Calculated properties

formula & space group & case & functional & result \\
\hline
cubic MoRu2Zn & Fm-3m, no. 225 & 10 GPa & hybrid DFT (HSE06) & lowest optical-branch frequency at the BZ center (negative for an imaginary mode) 164.9 cm-1 \\
monoclinic Mo3S2SeTe3 & Cm, no. 8 & - & r2SCAN+D3(BJ) & lowest optical-branch frequency at the BZ center (negative for an imaginary mode) 83.05 cm-1 \\
monoclinic Rb2OsO2F4 & C2/m, no. 12 & +0.75% shear, axes [010] and [100] & DFT-PBEsol & lowest optical-branch frequency at the BZ center (negative for an imaginary mode) 62.72 cm-1 \\
tetragonal CdGa2Se4 & P-42m, no. 111 & - & DFT-PBEsol & lowest optical-branch frequency at the BZ center (negative for an imaginary mode) 57.49 cm-1 \\
monoclinic TeCl3 & Cm, no. 8 & - & PET-MAD-S 1.6+D3(BJ) (machine-learned potential) & lowest optical-branch frequency at the BZ center (negative for an imaginary mode) 49.50 cm-1 \\
tetragonal Sc2RuAl & P4/mmm, no. 123 & 1.5 GPa & AM05 & lowest optical-branch frequency at the BZ center (negative for an imaginary mode) 164.3 cm-1 \\
cubic LiMgIrSn & F-43m, no. 216 & - & HISS & lowest optical-branch frequency at the BZ center (negative for an imaginary mode) 135.9 cm-1 \\
cubic BaNa2Mg & Fm-3m, no. 225 & - & DFT-PBEsol & lowest optical-branch frequency at the BZ center (negative for an imaginary mode) 93.04 cm-1 \\
Hg2AsI2 & P-1 & on the lattice of Hg2SbI2 & HSE06+D3(BJ) & lowest optical-branch frequency at the BZ center (negative for an imaginary mode) 25.22 cm-1 \\
wolframite-type GaTaO4 & P2/c, no. 13 & +0.5% uniaxial strain parallel to [100] & DFT-PBEsol & lowest optical-branch frequency at the BZ center (negative for an imaginary mode) 113.3 cm-1; average high-frequency dielectric constant 5.078; mean long-wavelength refractive index 2.253 \\
monoclinic ordered In0.5Al0.5S & C2/m, no. 12 & - & PET-OMAD-S (machine-learned potential) & lowest optical-branch frequency at the BZ center (negative for an imaginary mode) 44.03 cm-1 \\
tetragonal TiPtCu2 & P4/mmm, no. 123 & - & DFT (r2SCAN) & lowest optical-branch frequency at the BZ center (negative for an imaginary mode) 108.3 cm-1 \\